Simulation summary

r2SCAN+D3(BJ)-ATM gives CaIn2TiO6 in R3 a computed widest gap near the Fermi level of 3.404 eV and a computed gap between filled and empty levels of 3.404 eV.

vdW-DF2 predicts that In<sub>4</sub>AlGaAs<sub>4</sub>Sb<sub>2</sub> in C2/m (remark: doubtful: it includes the strain energy of another functional's geometry) has an energy of mixing from In2AlAs2Sb and In2GaAs2Sb in the P-3m1 structure of 0.108 meV/atom.

PBEsol+D3(BJ) predicts that the (010) surface of BeCdSe2 in Pmc21 (13.9 Å film) has an electron affinity of 3.76 eV.

r2SCAN+SOC predicts that a bismuth-on-silicon substitution in LaCu<sub>2</sub>GeSi in I4mm (substitution level 1/5) (remark: doubtful: it includes the strain energy of another functional's geometry) has a substitution energy of 0.76 eV.

HISS+SOC gives the (010) surface of MgLa2ZrO6 in P21/c (11.5 Å film) an ionization potential of 6.99 eV.

HSE06 gives a nitrogen-on-boron substitution in alpha-MoB<sub>2</sub> in P6/mmm (substitution level 1/16) a substitution energy of 2.05 eV.

r2SCAN+SOC predicts that the (11-20) surface of Ba2Pt6GaAs in R-3m (6.7 Å film) (remark: doubtful: it includes the strain energy of another functional's geometry) has a surface energy of 0.94 J/m2.

r²SCAN predicts that a neutral Y-on-Mg antisite in Mg3Y3PtGa2 in P31m (27-atom cell) has a density of states within about 0.4 eV of the Fermi level of 0.596 states/eV per atom.

MACE-MPA-0 (machine-learned potential) predicts that neutral iridium on the zinc site in Fe<sub>2</sub>IrZn in Cmmm (vs. pure elements, 32 atoms/cell) has a formation energy of 0.13 eV.

r²SCAN predicts that the (110) surface of TiRhCoZn in F-43m (8.3 Å film) has a mean distance to the nearest neighbour of 2.454 Å, a distance between the film's outermost nuclei of 6.750 Å and a shortest distance between two atoms of 2.397 Å.

GGA-PBEsol gives Ti<sub>3</sub>Fe<sub>2</sub>Al (101) in P4/mmm (8.3 Å thick layer) a work function of 3.87 eV.

HSE06 predicts that a tin-on-silicon substitution in Sc<sub>3</sub>PdAl<sub>3</sub>Si<sub>2</sub> in P31m (substitution level 1/6) has a substitution energy of 0.85 eV.

HSE06 predicts that Mn<sub>2</sub>GaGe (110) in I4mm (7.7 Å thick layer) has a work function of 4.28 eV.

HSE06 gives the (100) surface of CaCoNiGe2 in I-4m2 (4.0 Å film) a density of states within about 0.2 eV of the Fermi level of 0.383 states/eV per atom, a spin polarisation near the Fermi level of -27.71 % and a largest spin moment on one atom of 2.013 μB.

HISS gives MgTiN<sub>2</sub> (11-20) in R-3m (13.5 Å thick layer) an ionization potential of 4.88 eV.

r²SCAN gives Tl<sub>2</sub>Pb<sub>2</sub>Se<sub>3</sub> in P-1 a lattice constant a of 4.357 Å, a lattice constant b of 7.032 Å and a lattice constant c of 7.600 Å.

PBEsol+D3(BJ) gives a lead-on-gallium substitution in ordered CuGaSe<sub>0.5</sub>Te<sub>1.5</sub> in C2 (substitution level 1/8) (remark: doubtful: it includes the strain energy of another functional's geometry) a substitution energy of 1.31 eV.

HSE06 gives neutral arsenic on the indium site (site 1 of 2) in In<sub>4</sub>Ga<sub>2</sub>P<sub>3</sub>As<sub>3</sub> in P-4m2 (24-atom supercell) a computed widest gap near the Fermi level of 0.573 eV and a computed gap between filled and empty levels of 0.573 eV.

r²SCAN gives V substituting for Nb (site 2 of 2) in Nb2Mo2CN3 in P3m1 (25% V) a density of states within about 0.4 eV of the Fermi level of 0.443 states/eV per atom.

HISS gives the (110) surface of Cs2MnBr6 in Fm-3m (11.2 Å film) an ionization potential of 7.48 eV.

vdW-DF-C09 gives Ir<sub>2</sub>Ni (001) in I4/mmm (5.4 Å thick layer) a work function of 5.59 eV.

MACE-MPA-0 (machine-learned potential) gives Ti<sub>4</sub>CuPt<sub>3</sub>Al<sub>8</sub> in I4/mmm a volume of 15.1 Å³/atom.

GGA-PBEsol predicts that the (101) surface of LiBiF4 in I41/a (4.8 Å film) has a computed band gap of 5.04 eV.

GGA-PBEsol gives HgBiAs (11-20) in R3m (10.0 Å thick layer) a surface energy of 0.35 J/m2.